DFT results

PBEsol gives RbLuO2 (P63/mmc) a static dielectric constant of 15.

Measurements on GaN (P63mc) at ambient pressure find a static permittivity of 8.9 (300 K). r²SCAN predicts that gallium nitride (R3m) (at a pressure of 7.5 GPa) has a static dielectric constant of 9.

PBEsol predicts that InAl2N3 (P3m1) (+0.75% biaxial strain parallel to (10-10)) (remark: doubtful) has a static dielectric constant of 10.

PBEsol predicts that ZnInGaS3Te (P1) has a static dielectric constant of 11.